Calculated properties

monoclinic GePt5 [No. 12]
functional: r2SCAN
shortest interatomic contact: 2.489 Å

monoclinic Ba4Ca3Sr2 [No. 12]
functional: r2SCAN
shortest interatomic contact: 4.033 Å